Computed values

DFT-PBEsol gives Sn<sub>2</sub>PbCd<sub>2</sub>S<sub>5</sub> [C2/m, monoclinic] an enthalpy of formation of -0.49 eV/atom.